Simulation summary

[TM] zirconium tantalum tin sulfide ZrTaSnS6 (Cm, No. 8): average DOS within approximately ±0.2 eV of the Fermi level = 0.259 states/eV per atom